Q: What does HSE06 give for Hf on As's site in α-As2Te3 (C2/m) (on the 4i site with 6 Te neighbours at a mean 2.87 Å)?
A: The nearest-neighbor Hf-Te distance (charge state +1) is 2.84 Å and the Hf dopant offset from the lattice site at q = +1 is 0.23 Å.